Simulation summary

Ag3 In2 Sn1 (Cmcm) by DFT-r2SCAN => 450 nm reflectance 75 %, 550 nm reflectance 74 %, 633 nm reflectance 77 %, 650 nm reflectance 78 %
Ca1 Cu1 Si2 (Cmcm) by DFT-r2SCAN => 450 nm reflectance 46 %, 550 nm reflectance 45 %, 633 nm reflectance 46 %, 650 nm reflectance 45 %
Rh2 Sr1 (Fd-3m) by DFT-r2SCAN => 450 nm reflectance 55 %, 550 nm reflectance 69 %, 633 nm reflectance 68 %, 650 nm reflectance 70 %
Ag2HgGeTe2S2 (Fmm2) by r2SCAN+rVV10 => 450 nm reflectance 29 %, 550 nm reflectance 31 %, 633 nm reflectance 33 %, 650 nm reflectance 32 %
TiRhPdAu (Pmmm) by DFT-r2SCAN => 450 nm reflectance 64 %, 550 nm reflectance 69 %, 633 nm reflectance 66 %, 650 nm reflectance 66 %
Cu1 Ga2 Nb1 (P4/mmm) by DFT-r2SCAN => 450 nm reflectance 47 %, 550 nm reflectance 46 %, 633 nm reflectance 45 %, 650 nm reflectance 45 %
La3 Ni2 Pt1 Zn3 (P-62m) by DFT-r2SCAN => 450 nm reflectance 55 %, 550 nm reflectance 54 %, 633 nm reflectance 55 %, 650 nm reflectance 57 %
Nb2NiTe6 (C2/m) by r2SCAN+rVV10 => 450 nm reflectance 39 %, 550 nm reflectance 39 %, 633 nm reflectance 43 %, 650 nm reflectance 44 %
BaMg5Ag2 (Immm) by DFT-r2SCAN => 450 nm reflectance 69 %, 550 nm reflectance 73 %, 633 nm reflectance 75 %, 650 nm reflectance 75 %
Al2 Ba2 Si2 Sr1 (Immm) by DFT-r2SCAN => 450 nm reflectance 44 %, 550 nm reflectance 40 %, 633 nm reflectance 43 %, 650 nm reflectance 43 %
Al3 Sc1 (R-3m) by DFT-r2SCAN => 450 nm reflectance 59 %, 550 nm reflectance 60 %, 633 nm reflectance 61 %, 650 nm reflectance 61 %
Ru1 V11 (Immm) by DFT-r2SCAN => 450 nm reflectance 53 %, 550 nm reflectance 58 %, 633 nm reflectance 57 %, 650 nm reflectance 57 %
Ru2TiSn (P4/mmm) by DFT-r2SCAN => 450 nm reflectance 54 %, 550 nm reflectance 54 %, 633 nm reflectance 51 %, 650 nm reflectance 51 %
Al7 In6 (R-3m) by DFT-r2SCAN => 450 nm reflectance 93 %, 550 nm reflectance 94 %, 633 nm reflectance 93 %, 650 nm reflectance 93 %
S-phase MgCuAl₂ by DFT-r2SCAN => 450 nm reflectance 71 %, 550 nm reflectance 64 %, 633 nm reflectance 65 %, 650 nm reflectance 65 %
Hf3 Mg1 N6 Zr2 (C2/m) by DFT-r2SCAN => 450 nm reflectance 36 %, 550 nm reflectance 73 %, 633 nm reflectance 77 %, 650 nm reflectance 77 %
Au5 Pd6 Ti1 (Cmmm) by DFT-r2SCAN => 450 nm reflectance 63 %, 550 nm reflectance 65 %, 633 nm reflectance 67 %, 650 nm reflectance 67 %
Au4 Ga2 Sr3 (C2/m) by DFT-r2SCAN => 450 nm reflectance 49 %, 550 nm reflectance 52 %, 633 nm reflectance 58 %, 650 nm reflectance 59 %
Ca2 Ga1 N1 Sn1 (P2₁/m) by DFT-r2SCAN => 450 nm reflectance 41 %, 550 nm reflectance 39 %, 633 nm reflectance 38 %, 650 nm reflectance 37 %
C1 Sb1 Ti3 (Cmcm) by DFT-r2SCAN => 450 nm reflectance 41 %, 550 nm reflectance 45 %, 633 nm reflectance 48 %, 650 nm reflectance 49 %
Ti2AuC (R-3m) by DFT-r2SCAN => 450 nm reflectance 41 %, 550 nm reflectance 44 %, 633 nm reflectance 36 %, 650 nm reflectance 41 %
Ca3 Co2 Ge7 (Cmmm) by DFT-r2SCAN => 450 nm reflectance 52 %, 550 nm reflectance 48 %, 633 nm reflectance 50 %, 650 nm reflectance 50 %
Al2 Pd9 Ta1 (P4/mmm) by DFT-r2SCAN => 450 nm reflectance 62 %, 550 nm reflectance 66 %, 633 nm reflectance 62 %, 650 nm reflectance 62 %
Ir1 Mo1 Nb2 (P4/mmm) by DFT-r2SCAN => 450 nm reflectance 56 %, 550 nm reflectance 64 %, 633 nm reflectance 68 %, 650 nm reflectance 69 %
Ge1 La3 Pd5 (Imma) by DFT-r2SCAN => 450 nm reflectance 45 %, 550 nm reflectance 48 %, 633 nm reflectance 50 %, 650 nm reflectance 50 %
La1 Sc2 Zn1 (P4/mmm) by DFT-r2SCAN => 450 nm reflectance 60 %, 550 nm reflectance 61 %, 633 nm reflectance 55 %, 650 nm reflectance 56 %
Mn4 Ta3 Ti1 (P4/mmm) by DFT-r2SCAN => 450 nm reflectance 60 %, 550 nm reflectance 58 %, 633 nm reflectance 57 %, 650 nm reflectance 56 %
Ir1 Si3 Sr1 (I4mm) by DFT-r2SCAN => 450 nm reflectance 43 %, 550 nm reflectance 55 %, 633 nm reflectance 63 %, 650 nm reflectance 64 %
Si10 Ta1 V2 W2 (I4/mmm) by DFT-r2SCAN => 450 nm reflectance 46 %, 550 nm reflectance 46 %, 633 nm reflectance 45 %, 650 nm reflectance 44 %
Mg2ZrNbN4 (P2/m) by DFT-r2SCAN => 450 nm reflectance 33 %, 550 nm reflectance 20 %, 633 nm reflectance 13 %, 650 nm reflectance 12 %
Al3 Mg2 Pt4 (Cmce) by DFT-r2SCAN => 450 nm reflectance 54 %, 550 nm reflectance 62 %, 633 nm reflectance 67 %, 650 nm reflectance 68 %
Zr4Rh2N (Fd-3m) by DFT-r2SCAN => 450 nm reflectance 47 %, 550 nm reflectance 45 %, 633 nm reflectance 52 %, 650 nm reflectance 53 %